DFT-r2SCAN gives SnSi₇ (No. 215) a G_VRH of 59.56 GPa, a Young's modulus (Voigt–Reuss–Hill average) of 145.4 GPa, an elastic stiffness constant C11 of 147.8 GPa, an elastic stiffness constant C12 of 56.20 GPa and an elastic stiffness constant C44 of 70.99 GPa.